Calculated properties

Crystal	Space group	Case	Method	Remark	Result
rhombohedral ZnFeO3	R-3	In_Zn, 1 out of 8	r²SCAN	doubtful: the cells may differ in a second way, such as a distortion that only some of them made, so their differences needn't come from the stated change	density of states within about 0.4 eV of the Fermi level 0.210 states/eV per atom; spin polarisation near the Fermi level 42.90 %; largest spin moment on one atom 3.939 μB
monoclinic GaKTe2	C2/m	-	OFR2	-	density of states within about 0.4 eV of the Fermi level 0.310 states/eV per atom
tetragonal Cu4Ta5Ge4	I4/m	(101) facet, 10.3 Å thick film	GGA-PBEsol	-	work function 4.3 eV
triclinic Sn2CrBaF8	P-1	In_Sn, 1 out of 6	r2SCAN+rVV10	-	lattice constant a 4.203 Å; lattice constant b 6.243 Å; lattice constant c 7.120 Å; mean distance from the doped site to its 6 nearest neighbours 2.380 Å; change in volume per atom -1.385 %
rhombohedral SnTi4Te8	R-3m	-	LDA	-	calculated gap between filled and empty levels 0.000 eV
orthorhombic H2MnOCl2	Pnma	(100) facet, 8.9 Å thick film	GGA-PBEsol	-	calculated band gap 1.7 eV
Heusler Ni2LiGe	-	neutral Va_Ge, 32-atom simulation cell, with respect to the elemental phases	r²SCAN	-	formation energy 3.4 eV
AuIn	P63/mmc	(10-10) surface, 14.9 Å film	optB86b-vdW	doubtful	density of states within about 0.2 eV of the Fermi level 0.399 states/eV per atom
Sc2Rh5ZnB2	P4/mbm	Se substituting for B, 1 in 8	r2SCAN+SOC	-	density of states within about 0.4 eV of the Fermi level 0.332 states/eV per atom
tetragonal NiPdLaSb2	P4/nmm	(100) facet, 6.8 Å thick film	r2SCAN+rVV10	-	surface energy 1.1 J/m2
rhombohedral Pd4Mo	R-3m	(10-11) facet, 9.5 Å thick film	HSE	doubtful	density of states within about 0.2 eV of the Fermi level 0.801 states/eV per atom
cubic ordered Mg2Si0.25Ge0.75	Pm-3m	P_Ge, 1 out of 6	GGA-PBEsol	-	calculated gap between filled and empty levels 0.000 eV